DFT results

DFT (r2SCAN) run on Ru/a-W₂C/Ru junction with an approximately 10 Å film of melt-quenched W₂C between hcp Ru(0001) slabs, lowest-energy structure of 3 small-cell samples, stack written from bottom to top, close-packed directions parallel (remark: a learned potential made the glass; the film has reacted with the leads) finished: q_Bader(W), interlayer average = 0.76 e, q_Bader(C), interlayer average = -1.42 e